Calculated properties

Task: estimate the CHGNet 0.3.0 (machine-learned potential) result for Heusler MnPd<sub>2</sub>Ge [Fm-3m] ((001) biaxial strain, ε<sub>∥</sub> = +3%, ε<sub>⊥</sub> = 0).
Answer: energy relative to the unstrained cell 22.47 meV/atom and mean in-plane stress, positive in tension 7.446 GPa

Task: estimate the DFT-PBE result for monoclinic GeSi<sub>2</sub>N<sub>4</sub> [Cc] (+0.5% axial strain in the [010] direction).
Answer: lattice constant a 6.560 Å, lattice constant b 9.440 Å, lattice constant c 5.717 Å, density 4.228 g/cm³, mean distance to the nearest neighbour 1.763 Å and shortest distance from Si to its first shell of neighbours 1.728 Å

Task: estimate the DFT-PBEsol result for hexagonal CoAg [P-6m2].
Answer: volume 13.8 Å³ per atom

Q: What does PET-OMAD-S (machine-learned potential) give for monoclinic Zr<sub>6</sub>CN<sub>5</sub> [C2/m]?
A: The volume is 11.9 Å³ per atom.